First-principles data

Within ωB97M-V//ωB97X-D3(BJ), anion fragmentation (Ge(NH2)3⁻ → Ge(NH2)2 + NH2⁻, gas phase) (remark: not checked against measurements) is found to have a dissociation energy D_0 of 2.26 eV.
the gas-phase dissociation Ru(CNMe)⁻ → Ru + CNMe⁻ (as loosely held pieces) (CNMe: methyl isocyanide) was studied in ωB97M-V//ωB97X-D3(BJ) (remark: not checked against measurements; unsure, as CCSD(T) disagrees; an atom's spin-orbit lowering may be too small), where its dissociation energy D_0 equals 2.62 eV.
the gas-phase dissociation InBr2I⁻ → InBrI⁻ + Br was studied in ωB97M-V//ωB97X-D3(BJ) (remark: not checked against measurements), where its dissociation energy D_0 equals 2.23 eV.
Within ωB97M-V//ωB97X-D3(BJ), the gas-phase dissociation ZnCl(O2CH)⁻ → ZnCl + O2CH⁻ (remark: not checked against measurements) is found to have a dissociation energy D_0 of 1.92 eV.
the gas-phase dissociation Zn(OH)⁻ → Zn + OH⁻ was studied in ωB97M-V//ωB97X-D3(BJ) (remark: not checked against measurements), where its dissociation energy D_0 equals 1.60 eV.
the gas-phase dissociation PH2Ph⁺ → PH2 + Ph⁺ was studied in ωB97M-V//ωB97X-D3(BJ) (remark: not checked against measurements), where its dissociation energy D_0 equals 3.29 eV.
Within ωB97M-V//ωB97X-D3(BJ), the gas-phase reaction WCl5(NCO)⁻ → WCl4(NCO) + Cl⁻ (remark: not checked against measurements; far from the other functionals) is found to have a dissociation energy D_0 of 2.77 eV.
Within ωB97M-V//ωB97X-D3(BJ), the gas-phase dissociation InH2(SiMe3)⁺ (in loosely held pieces) → InH2 + SiMe3⁺ (remark: not checked against measurements) is found to have a dissociation energy D_0 of 2.09 eV.